DFT results

## Zr₄V₄W₃Re (C2/m, #12)
PET-OMat-S (machine-learned potential) results
incompressibility: 163 GPa